First-principles data

HfSnPtSe₆ (space group R3, rhombohedral) was studied in vdW-DF3-opt2, where its average electron effective mass equals 1.28 m_0. Within r2SCAN+D3(BJ), ZrSn₃SSe₇ (space group P3m1, trigonal) is found to have an average electron effective mass of 0.50 m_0. BaSrCdB₂O₆ (space group Cm, monoclinic) was studied in r2SCAN+D3(BJ), where its average electron effective mass equals 0.46 m_0. CsCdAs (space group P4/nmm, tetragonal) was studied in TASK, where its average electron effective mass equals 0.23 m_0. Rb2HfFBr5 (space group I4mm) was studied in r2SCAN+D3(BJ) (remark: doubtful), where its average electron effective mass equals 1.37 m_0. Within SCAN, TaTe₂H (space group R3m, rhombohedral) is found to have an average electron effective mass of 0.41 m_0. Within r2SCAN meta-GGA, RbZnSb (space group P-6m2) is found to have an average electron effective mass of 0.07 m_0. Within r2SCAN meta-GGA, CaSeO₄ (calcium selenate) (space group I-4, tetragonal) is found to have an average electron effective mass of 0.81 m_0. TiMnRhSi (space group F-43m, cubic) was studied in SCAN, where its average electron effective mass equals 0.54 m_0. Within TASK, Al3As2Sb (space group I-4m2) (remark: doubtful) is found to have an average electron effective mass of 0.34 m_0. Within r2SCAN meta-GGA, CsRbThPbS₄ (space group P2/m, monoclinic) is found to have an average electron effective mass of 0.76 m_0. Within r2SCAN meta-GGA, HgGa₂Se₂ (space group R-3m, rhombohedral) is found to have an average electron effective mass of 0.15 m_0. Within TM, SrBaNI (space group P-3m1) is found to have an average electron effective mass of 0.87 m_0. Within OFR2, LuNbS4 (space group P2/c) is found to have an average electron effective mass of 1.18 m_0. BaNiZnCl₆ (space group P312, trigonal) was studied in HSE06 hybrid DFT (remark: doubtful), where its average electron effective mass equals 4.32 m_0. RbGaBr2Cl (space group P-1) was studied in r2SCAN+D3(BJ)-ATM, where its average electron effective mass equals 0.84 m_0. LaLu₃Te₄F₄ (space group Imm2, orthorhombic) was studied in r2SCAN+D3(BJ)-ATM, where its average electron effective mass equals 0.29 m_0. Cs₄CuBr₃ (space group Cmmm, orthorhombic) was studied in r2SCAN meta-GGA, where its average electron effective mass equals 0.64 m_0. Within r2SCAN meta-GGA, NaIrS2 (space group P-3m1) is found to have an average electron effective mass of 0.41 m_0. Within PBEsol+U, Ba2RuInO6 (space group Fm-3m) (remark: not the ground state) is found to have an average electron effective mass of 1.41 m_0. KNaLiSb (space group R3m) was studied in DFT (PBEsol) (remark: doubtful: the gap is so narrow that the bands may be inverted), where its average electron effective mass equals 0.09 m_0. Within r2SCAN meta-GGA, MgGe2S2Se (space group Immm) is found to have an average electron effective mass of 0.19 m_0. LuZnAsO (space group P4/nmm, tetragonal) was studied in LAK (remark: doubtful), where its average electron effective mass equals 0.29 m_0. Within MVS, CdGePBi (space group I2₁2₁2₁, orthorhombic) (remark: doubtful: the gap is so narrow that the bands may be inverted) is found to have an average electron effective mass of 0.04 m_0. Within LDA+U, Ba₂AgO₂F (space group R-3m, rhombohedral) (remark: doubtful) is found to have an average electron effective mass of 0.94 m_0. B₇NP₆ (space group I-4m2, tetragonal) was studied in DFT-LDA, where its average electron effective mass equals 0.33 m_0. Li₃TaSSe₃ (space group R3m, rhombohedral) was studied in HLE16, where its average electron effective mass equals 2.67 m_0. LaZnPO (space group R-3m) was studied in r2SCAN+D3(BJ), where its average electron effective mass equals 0.29 m_0. BeMgCd2Se4 (space group P-42m) was studied in AM05, where its average electron effective mass equals 0.14 m_0. CdZn3Se2Te2 (space group Pm) was studied in DFT (PBEsol), where its average electron effective mass equals 0.07 m_0. Within HLE17, MgAt2 (space group P42/nmc) is found to have an average electron effective mass of 0.29 m_0. KAgF6 (space group R-3m) was studied in r2SCAN meta-GGA (remark: doubtful), where its average electron effective mass equals 2.78 m_0.